Computed values

compound & case & theory & remark & ¹⁷O quadrupole coupling constant (C_Q) [MHz] & electric field gradient asymmetry parameter \\
\hline
amorphous oxide with a metal composition of In:Ga:Zn = 1:3:2 & O atom (bonded to 1 In, 1 Ga and 1 Zn; 3.05 Å from the defect) at an O vacancy (charge +2; the missing O was bonded to 1 In, 1 Ga and 1 Zn; nearest metals Zn at 2.4 Å, In at 2.5 Å, Ga at 2.8 Å, Zn at 3.1 Å and Zn at 3.3 Å) & r²SCAN & such values missed their lab check; a learned potential made the glass & 5.01 & 0.66 \\